Simulation summary

Q: What does r2SCAN meta-GGA give for Ti₄MoCN₄ (space group Imm2, no. 44) (remark: doubtful: it includes the strain energy of another functional's geometry)?
A: The E_form is -1.45 eV atom⁻¹.

Task: estimate the DFT (PBE) result for AgPbF₆ (space group P1̄, no. 2).
Answer: E_form -1.59 eV atom⁻¹

Q: What does PBE+U give for TlVSi₂O₆ (space group C2/c, no. 15)?
A: The E_form is -2.66 eV atom⁻¹.

Q: What does MACE-MPA-0 (machine-learned potential) give for MgZn₅Se₆ (space group Cm, no. 8)?
A: The E_form is -0.81 eV atom⁻¹.